Calculated properties

The (001) surface of MgSiO3 (space group Pnma) (9.7 Å film) was studied in CHGNet 0.3.0 (machine-learned potential), where its surface energy per unit area equals 0.96 J/m2.

A (100)-oriented surface of HfGeO4 (space group I-4m2, tetragonal) (d_slab = 7.7 Å) was studied in SevenNet-0 (machine-learned potential), where its surface energy per unit area equals 0.75 J/m2.

The (11-20) surface of Nb2C (space group P-3m1) (6.3 Å film) was studied in GGA-PBE, where its surface energy per unit area equals 3.06 J/m2.

A (001)-oriented surface of alpha-MoSi2 (space group I4/mmm, tetragonal) (d_slab = 3.9 Å) was studied in DFT-LDA, where its surface energy per unit area equals 2.62 J/m2.

Within r²SCAN, the (110) surface of ZrGeTe4 (space group Cmc21) (3.9 Å film) is found to have a surface energy per unit area of 0.36 J/m2.

Within GGA-PBEsol, the (010) surface of SnSiO4 (space group Cmmm) (9.7 Å film) is found to have a surface energy per unit area of 1.34 J/m2.

The (110) surface of AgSe (space group F-43m) (6.3 Å film) was studied in GGA-PBE, where its surface energy per unit area equals 0.30 J/m2.

Within GGA-PBE, a (110)-oriented surface of MnFe (space group P4/mmm, tetragonal) (d_slab = 6.9 Å) (remark: doubtful: it includes the strain energy of another functional's geometry) is found to have a surface energy per unit area of 3.40 J/m2.

Within GGA-PBE, a (11-20)-oriented surface of InAlNSb (space group R3m, rhombohedral) (d_slab = 7.7 Å) is found to have a surface energy per unit area of 0.33 J/m2.

Within r²SCAN, the (0001) surface of ScCd3 (space group P63/mmc) (12.0 Å film) is found to have a surface energy per unit area of 0.85 J/m2.

The (10-10) surface of MoSiC2 (space group P63mc) (13.4 Å film) was studied in GGA-PBEsol, where its surface energy per unit area equals 1.80 J/m2.

Within r2SCAN+rVV10, a (110)-oriented surface of B1 CdO (d_slab = 9.9 Å) (remark: doubtful: it includes the strain energy of another functional's geometry) is found to have a surface energy per unit area of 1.70 J/m2. In the lab, CdO (Fm-3m) shows a mean surface energy of 0.5 J/m² (rough surface enthalpy from heat of dissolution of powder, heat of solution calorimetry).

A (100)-oriented surface of Al3PAs2 (space group I-4m2, tetragonal) (d_slab = 10.0 Å) was studied in PET-OMAD-S (machine-learned potential), where its surface energy per unit area equals 0.85 J/m2.

Within GGA-PBE, the (100) surface of Si5C3Ge2 (space group C2) (15.3 Å film) (remark: doubtful: it includes the strain energy of another functional's geometry) is found to have a surface energy per unit area of 1.55 J/m2.

Within SevenNet-l3i5 (machine-learned potential), the (11-20) surface of MnZnOTe (space group P3m1) (7.8 Å film) is found to have a surface energy per unit area of -0.09 J/m2.

A (110)-oriented surface of zinc blende ZnO (d_slab = 11.5 Å) was studied in PBE+D4 (remark: doubtful: it includes the strain energy of another functional's geometry), where its surface energy per unit area equals 1.14 J/m2.